Simulation summary

Calculations on the (100) face of half-Heusler MnPtSn (half a layer of Pt termination above MnSn) with r²SCAN yield a surface energy σ of 1.37 J/m^2.

With r²SCAN, we obtain for the (110) face of thortveitite-type Y<sub>2</sub>Si<sub>2</sub>O<sub>7</sub> (2 O termination above Y) a surface energy σ of 1.15 J/m^2.

With r²SCAN, we obtain for the (001) face of MgAu<sub>2</sub>F<sub>8</sub> in P2<sub>1</sub>/c (F termination above F and Au) a surface energy σ of 0.43 J/m^2.

With r²SCAN, we obtain for the (010) face of CaAu<sub>4</sub>Si<sub>2</sub> in Cmmm (2 Au termination above Si) a surface energy σ of 0.74 J/m^2.

Experimentally, SiO2 (phase not stated) has a mean surface energy of 0.2577 J/m² (powder, filler surface in air, sum of dispersion and polar components, gravimetric wetting measurement). Calculations on the (110) face of SiO<sub>2</sub> in C222<sub>1</sub> (O termination above Si) with r²SCAN yield a surface energy σ of 1.99 J/m^2.

With r2SCAN+rVV10, we obtain for the (10-14) surface of rhombohedral SbI3 in R-3 (ending in I (out of SbI2) over half a plane of I, SbI (out of SbI2) and SbI2) a surface energy σ of 0.20 J/m^2.

With r2SCAN+U+rVV10, we obtain for the (010) face of MnSb<sub>2</sub>F<sub>12</sub> in P-1 (half a layer of F termination above Sb, half a layer of F and Mn) a surface energy σ of 0.33 J/m^2.

Calculations on the (013) surface of Ba3Al2Sn2 in Immm (ending in Ba over Al) with r²SCAN yield a surface energy σ of 0.69 J/m^2.